{"compound": "C18H12Br4", "space_group": "No. 2", "system": "-1.2% equibiaxial strain in (001)", "method": "rVV10", "remark": "doubtful", "hole effective mass (harmonic mean over directions) [m_0]": 0.461}
{"compound": "Li6AsSb", "space_group": "No. 187", "method": "DFT (r2SCAN)", "remark": "without LO-TO splitting", "ω_max(Γ) [cm^-1]": 463}